Simulation summary

We ran r2SCAN meta-GGA on Pd2PtNiGe2 [P-6m2] (remark: doubtful: it includes the strain energy of another functional's geometry) and found that its enthalpy of formation is -0.3 eV/atom.

When TaSi4C5 [P3m1] is calculated with PET-OMat-S (machine-learned potential), the enthalpy of formation is -0.1 eV/atom.